At the r2SCAN meta-GGA level, MgNbOsGa(1 1 0) surface in F-43m (19.9 Å thick film) shows a work function Φ of 4.22 eV.

At the PBEsol+DMFT level, Ni$_2$AuCu(1 1 0) surface in P4mm (7.7 Å thick film) shows a highest long-lived on-site d-electron moment in the paramagnetic (PM) phase of 0.659 μ_B, a maximum equal-time d-shell moment of 1.031 μ_B and a mass enhancement factor of 3.610.